Computed values

crystal; space group; system; method; remark; result
sublimation Al2(tBu)4(CH5N2)2(s) → Al2(tBu)4(CH5N2)2(g) (CH5N2 has SMILES C[N-]N); -; crystalline molecular solid, P21/c, 2 formula units per primitive unit cell, crystallographic disorder removed in the model; PBE0-D4//rev-vdW-DF2; the same calculation in rev-vdW-DF2 missed its lab check on differences between like compounds; "static sublimation energy (no vibrations) 104.0 kJ/mol; sublimation enthalpy at 298 K (estimated as the static energy minus 2RT) 99.0 kJ/mol; D4 dispersion part of the static sublimation energy 122.5 kJ/mol"
electron-attachment-induced fragmentation of vapor-phase AsFCl2 into AsCl2⁻ and neutral F; -; -; ωB97M-V//ωB97X-D3(BJ); "not checked against measurements; a ground state's spin is unsure"; thermochemical threshold energy at 0 K 2.75 eV
V_O with added F near the a-HfO2/a-InGa3Zn2O8 interface; -; 0.7 Å from interface 2 on the amorphous InGa3Zn2O8 side; HSE06 hybrid DFT; "one site in one model; not checked against measurements"; binding energy (positive if bound) relative to a free F atom (charge +1 before and after) 6.11 eV
GaN; -; nitrogen vacancy complexed with a lithium atom occupying a gallium lattice site, M_tot = 1 μ_B at q = 0, M_tot = 0 μ_B at q = -1, metastable state at q = -1; r2SCAN meta-GGA; "one charge is never the lowest (negative U); from an extrapolated curve; such barriers missed their lab check, and real ones can be far lower"; "Marcus capture barrier (electron capture at charge 0) 0.22 eV; classical capture barrier from the configuration-coordinate curves (hole capture at charge -1) 0.00 eV; Marcus capture barrier (hole capture at charge -1) 0.01 eV"
amorphous In-Zn oxide (In:Zn = 1:5); -; "O atom (bonded to 4 Zn; 2.66 Å from the defect) at interstitial H (charge -1; as H on metal; nearest metals Zn at 1.7 Å, Zn at 1.7 Å, In at 2.7 Å, In at 3.0 Å and Zn at 3.0 Å)"; HSE06 on r2SCAN geometries; "such values missed their lab check; a learned potential made the glass; usually not the lowest form at this charge"; quadrupole coupling C_Q of ¹⁷O 3.25 MHz
low-density a-InGaZnO4 (ρ = 5.53 g/cm³); -; Zn atom (bonded to 4 O at 1.92 to 2.03 Å), quenched sample no. 3, free of defects; r2SCAN with semicore states; "such values missed their lab check; a learned potential made the glass; the sign means little, as η is near 1"; quadrupole coupling C_Q of ⁶⁷Zn 14.1 MHz
β-Si3N4(0001) surface terminated with 6.0 NH2 and 6.0 NH per nm²; -; band of the antisymmetric C-H stretch of CH3 bonded to Si (4 modes per cell) at the reacting site after the step N-H* + SiMe2(NMe2)2 → N-SiMe2(NMe2)* + HNMe2, cell area 1.5 nm²; rev-vdW-DF2; "such values missed their lab check in r2SCAN+rVV10; the product may have lower forms"; harmonic wavenumber (intensity-weighted mean) 3003 cm-1
substitutional As on the Te site in freestanding 2H-MoTe2 monolayer; -; -; r2SCAN+rVV10 with spin–orbit coupling; "a carrier spreads over the cell; such values missed their lab check"; "transition level above valence band (+1/0) -0.42 eV; transition level below conduction band (+1/0) 1.46 eV; transition level relative to the vacuum level (+1/0) -5.37 eV; transition level above valence band (0/-1) 0.29 eV; transition level below conduction band (0/-1) 0.74 eV; transition level relative to the vacuum level (0/-1) -4.65 eV"
the (101)[010] symmetric tilt grain boundary in C11b WSi2; -; -; GGA-PBEsol; "not checked against measurements; the cut leaves faces that lie above the crystal's plain ones"; work of separation 5.01 J/m²
outward diffusion of H at the Ni-terminated δ-Ni2Si(100) surface; -; axes b < a < c, 1.9 H atoms/nm², from its most stable site 2.15 to 4.3 Å deep to that up to 2.15 Å deep; RPBE on rescaled rev-vdW-DF2 geometries; not checked against measurements; overall barrier (without zero-point energy) 0.29 eV
HfO2 (polar orthorhombic Pca2₁) doped with Gd on 6.25% of the cation sublattice and charge-balanced by vacancies on 1.56% of O sites; -; fully relaxed Hf30Gd2O63 supercell, one special quasi-random structure; DFT-LDA; not checked against measurements; mean optical permittivity 5.11
otherwise H-covered Si(001)-2×1; -; band of the twist of SiH2 bonded to C and Cl (one mode per cell) at the reacting site after the step SiH2Cl2(g) → SiH2Cl* + Cl* (at the two atoms of one dimer (bare Si and bare C)), 2.4 nm² cell; rev-vdW-DF2; "not checked against measurements; the product may have lower forms"; infrared intensity (per cell, field normal to the surface) 0.0 km/mol
an extra Cu atom in amorphous GeO2; -; charge -1, Fermi level at mid-gap, mean over cells' lowest sites; DD-PBE0 on r2SCAN geometries; "not checked against measurements; a learned potential made the glass"; solution energy (against a free Cu atom) 0.34 eV
an O vacancy with added N near the interface of amorphous HfO2 on amorphous In3GaZn2O8; -; 0.5 Å into the amorphous In3GaZn2O8 from interface 2; HISS; "one site in one model; the defect moves or rebonds away from this site; a lower structure may be missing; includes a wider rearrangement of the stack; not checked against measurements"; "passivation reaction energy (negative if exothermic) exchanging atoms with N2 molecules (Fermi level at mid-gap of amorphous In3GaZn2O8) 3.18 eV; passivation reaction energy (negative if exothermic) from NH3, releasing 3/2 H2 (Fermi level at mid-gap of amorphous In3GaZn2O8) 4.40 eV"
CsCl-type RuSi; Pm-3m; -; GGA-PBEsol; not checked against measurements; "Fermi surface area summed over both spins 18.4 Å⁻²; mean Fermi velocity 11.4 ×10⁵ m/s; density of states at the Fermi level 0.128 states/(eV atom)"
zinc blende Al0.67Sc0.33N with Hf on 18.8% of the cation sites and compensating vacancies on 6.25% of the cation sites; -; stress-free, one quasi-random Al20Sc16Hf9N48 cell; r2SCAN+rVV10; not checked against measurements; lattice constant a 4.657 Å
monoclinic ZrO2; No. 14; oxygen vacancy complexed with an oxygen vacancy, charge -1, spin 1/2, on the O site with 4 Zr at a mean 2.21 Å and the O site with 4 Zr at a mean 2.21 Å, about Ci symmetry, nucleus: Zr with 7 O at 2.05 to 2.28 Å, 4.07 Å from the atom with the most spin, mean of 2 alike; HSE06 hybrid DFT; "hardly checked against measurements for such a metal; much of the isotropic part may be the PAW potential's error; the isotropic part is numerically unsure by about 3 MHz; the orbital term is left out, and may be large; the isotropic part lacks core polarization"; "principal ⁹¹Zr hyperfine value (smallest in size) -2.21 MHz; principal ⁹¹Zr hyperfine value (middle in size) -2.48 MHz; principal ⁹¹Zr hyperfine value (largest in size) -2.64 MHz"
otherwise clean pseudomorphic Si0.5Ge0.5(001)-2×1 on Si (−2.0% in-plane strain); -; reaction H* + H* → H2(g) (recombinative desorption) at neighbouring atoms of two dimers in one row (Si-H and Ge-H), 2.36 nm² surface cell; r2SCAN+rVV10; "not checked against measurements; one random arrangement of the alloy"; "reaction energy (to the separated products) 1.34 eV; reaction energy (to the adsorbed products, before desorption) 1.56 eV"
Mg3TiNi2; No. 227; r2SCAN lattice parameters and atomic positions; LAK; -; product ρλ of resistivity and mean free path (constant mean free path) 22.5 ×10⁻¹⁶ Ω m²
Co(tmeda)Cl2 adsorbed on Co/Si-terminated CoSi(100) precovered with 16.6 Si per nm²; -; 1.56 nm² cell, tmeda: tetramethylethylenediamine; rev-vdW-DF2; "this method missed its lab check on clean surfaces; the surface itself rearranges; the layer rearranges into a lower form than its reference; an adsorbed state may be short-lived"; adsorption energy (negative if bound) -2.80 eV
Al5Mo; R-3c; 0.2 at.% excess Mo; r2SCAN + transition-state theory with r2SCAN vibrations; "this method missed its lab check on diffusion in compounds; a lower path may exist"; "Arrhenius activation energy at 300 °C of the net-transport (not tracer) diffusivity of Al (along c) 1.29 eV; log10 of the net-transport (not tracer) diffusivity of Al in cm²/s at 100 °C (along c) -19.8; log10 of the net-transport (not tracer) diffusivity of Al in cm²/s at 300 °C (along c) -13.7; log10 of the net-transport (not tracer) diffusivity of Al in cm²/s at 400 °C (along c) -12.0; prefactor of the net-transport (not tracer) diffusivity of Al (along c) 0.004 cm²/s; activation volume of the net-transport (not tracer) diffusivity of Al (along c) 0.89 atomic volumes"
gaseous CoFCl2; -; name: dichlorofluorocobalt; r2SCAN-D4//ωB97X-D3(BJ); "not checked against measurements; not a one-electron transition, so may not be a spectrum's first strong band"; anion vertical detachment energy 4.02 eV
gaseous (tert-butylimido)tris(ethylmethylamido)tantalum (Ta(NtBu)(NEtMe)3); -; "C atom (bonded to 2 H, N and C; one of 3 alike), gas phase, single molecule"; PBEsol ΔSCF on r2SCAN+rVV10 geometries; its lab check passed, but lacked some of these elements; "core-level C 1s binding energy (from the vacuum level, calibrated to one measured line) 290.81 eV; core-level C 1s binding-energy shift (relative to C bonded to 4 H in gaseous CH4) -0.03 eV"
atomic S on the Si-terminated tetragonal MoSi2(112) surface; -; lowest-energy site at a coverage of 1.2 S/nm²; rev-vdW-DF2; -; "height of S above the clean surface's top atoms 1.06 Å; distance from S to the nearest Si 2.18 Å; distance from S to the nearest Mo 2.57 Å; Bader charge of S -1.12 e"
gas-phase reaction Si(iPr)(NMe2)3 → Si(NMe2)3 + iPr; -; -; a collision-limit estimate on r2SCAN-D4//PBE0-D3(BJ); not checked against measurements; "log10 of an upper bound on the high-pressure rate constant in s⁻¹ (200 °C) -12.7; log10 of an upper bound on the high-pressure rate constant in s⁻¹ (300 °C) -6.8; log10 of an upper bound on the high-pressure rate constant in s⁻¹ (400 °C) -2.6"
Si substituting for Ni at the coincidence interface of Pnma NiSi(010) with two sheets of graphene; -; 1.13 nm² of interface per antisite defect, lattices rotated 12.6° and matched at 4:21 surface cells, imposed graphene strains 2.4% and 1%; r2SCAN+rVV10; "the same calculation in r2SCAN missed its lab check; an idealized interface, with no sites tried inside the graphene"; "Rice-Wang change in the work of separation per antisite atom (negative if embrittling) (antisite atom on the NiSi fracture surface) -0.16 eV; change in the work of separation per area (antisite atom on the NiSi fracture surface) -0.02 J/m²"
gaseous Te(OMe)⁺; -; triplet, cation of: methoxotellurium; B2GP-PLYP-D3(BJ)//ωB97X-D3(BJ); the singlet is spin-contaminated, so the true gap is probably about twice this; electronic energy of the singlet relative to the triplet 0.30 eV
IrAl(001)/BaTiO3(001)/IrAl(001) capacitor (P4mm film, Ir-terminated electrodes) under short-circuit boundary conditions; -; 16 cation planes thick, ending in TiO2 below and BaO above, CsCl-type IrAl strained to fit the film, abrupt single-domain model, polarized toward the top interface; RPBE on r2SCAN+rVV10 geometries; "the same calculation in HSE06 missed its lab check; the electrode is strained by up to 6.2%; a band edge may be pinned at the Fermi level"; "electron barrier (interface that the polarization points away from) 0.28 eV; electron barrier (interface that the polarization points toward) 0.66 eV; hole barrier (interface that the polarization points away from) 1.63 eV; hole barrier (interface that the polarization points toward) 1.26 eV"
short-circuited Pt(001)/PbTiO3(001)/Pt(001) capacitor with a tetragonal P4mm film; -; 17 cation planes thick, ending in TiO2, fcc Pt strained to fit the film, abrupt single-domain model, with Nb in place of all the outermost cations at its top interface, polarized toward the top interface, planes counted from the interface that the polarization points away from; r2SCAN+rVV10; not checked against measurements; "mean cation Bader charge in cation plane 7 2.29 e; mean cation Bader charge in cation plane 8 1.43 e; mean cation Bader charge in cation plane 9 2.29 e; mean cation Bader charge in cation plane 10 1.43 e; mean cation Bader charge in cation plane 11 2.29 e; mean cation Bader charge in cation plane 12 1.43 e"
4H-SiC; P63mc; Mg on Si's site next to a vacancy of C, 4H polytype, charge +1, spin 1/2, on the hexagonal site of Si and the quasi-cubic site of C, about C1 symmetry, nucleus: Si with 4 C at 1.85 to 1.89 Å, 1.85 Å from the atom with the most spin, mean of 2 alike; HSE06 hybrid DFT; the isotropic part lacks core polarization; "principal ²⁹Si hyperfine value (smallest in size) 25.1 MHz; principal ²⁹Si hyperfine value (middle in size) 27.6 MHz; principal ²⁹Si hyperfine value (largest in size) 29.2 MHz"
ligand redistribution NbF5(g) + BCl3(g) → NbClF4(g) + BCl2F(g); -; -; CCSD(T)//ωB97X-D3(BJ); "not checked against measurements; its basis overbinds saddles with such heavy atoms, so the barrier is probably too low"; activation enthalpy at 298 K (from separated reactants, singlet path) -5.9 kJ/mol
fluorosilicate glass (SiOF) with 7% F (modelled as Si36F8O68); -; one Xe atom, at one cell's lowest site, centred 3.3 Å from the nearest atom of the undisturbed glass, closest contact Xe to F 3.36 Å, at rest; r2SCAN+rVV10; the glass is a bond-switching model; "Bader charge of Xe 0.04 e; largest displacement of an atom of the glass 0.12 Å; strain energy of the glass 0.01 eV"